Simulation summary

RPBE predicts that Ga2B2N3P (Cm) has a harmonic average of the effective mass of holes over crystal directions of 0.461 m_e.
DFT-PBEsol gives orthorhombic ZrHf3O8 (Amm2) (remark: doubtful) a harmonic average of the effective mass of holes over crystal directions of 1.270 m_e.
DFT-PBE predicts that orthorhombic Ta2O5 (Pmm2) (-1.5% uniaxial strain along [100]) has a harmonic average of the effective mass of holes over crystal directions of 1.934 m_e, a strain-induced change in total energy of 4.960 meV/atom and a uniaxial stress σ (positive in tension) of -7.813 GPa.
DFT-PBE gives CSiO4 (C2221) a harmonic average of the effective mass of holes over crystal directions of 2.001 m_e, a Voigt–Reuss–Hill shear modulus of 64.87 GPa, a modulus of elasticity (Hill average) of 139.4 GPa and a maximum zone-centre phonon frequency ω_max of the modelled cell of 1178 1/cm.
DFT (r2SCAN) gives ScAlO3 (P63/mmc) a harmonic average of the effective mass of holes over crystal directions of 1.122 m_e.
PBE+D3 predicts that orthorhombic Ge2N2O (Imm2) (+3% uniaxial strain along [010]) has a harmonic average of the effective mass of holes over crystal directions of 1.453 m_e, a strain-induced change in total energy of 5.556 meV/atom and a uniaxial stress σ (positive in tension) of 4.279 GPa.
DFT-PBE predicts that orthorhombic CdAu4K2S4 (Ibam) has a harmonic average of the effective mass of holes over crystal directions of 1.377 m_e.
optB88-vdW gives HfSiC2 (P3m1) a harmonic average of the effective mass of holes over crystal directions of 0.847 m_e.
rev-vdW-DF2 predicts that orthorhombic InB2N3 (Amm2) (remark: doubtful: the gap is so narrow that the bands may be inverted) has a harmonic average of the effective mass of holes over crystal directions of 0.587 m_e.
GLLB-SC predicts that tetragonal HgP2 (P43212) (remark: doubtful) has a harmonic average of the effective mass of holes over crystal directions of 0.820 m_e.
DFT-PBE gives GaInO3 II (+2% biaxial strain in the (0001) plane, other dimensions held) a harmonic average of the effective mass of holes over crystal directions of 1.531 m_e.
DFT (LDA) gives monoclinic KRbH4N2 (Pm) (+1.5% uniaxial strain along [100], other dimensions held) (remark: doubtful) a harmonic average of the effective mass of holes over crystal directions of 1.460 m_e.
DFT-PBE gives orthorhombic Ti2ZrHfO8 (Cmm2) a harmonic average of the effective mass of holes over crystal directions of 2.567 m_e.
DFT (LDA) predicts that wurtzite-derived ZnSiN2 (-3% uniaxial strain along [001]) has a harmonic average of the effective mass of holes over crystal directions of 1.043 m_e, a strain-induced change in total energy of 12.23 meV/atom and a uniaxial stress σ (positive in tension) of -12.41 GPa.
mBJ predicts that ScBi2InO6 (R-3) has a harmonic average of the effective mass of holes over crystal directions of 2.540 m_e.
PBE+D3(BJ) gives rhombohedral Sn3Ge3N8 (R-3m) (+2.25% biaxial strain in the (0001) plane) (remark: doubtful) a harmonic average of the effective mass of holes over crystal directions of 1.062 m_e.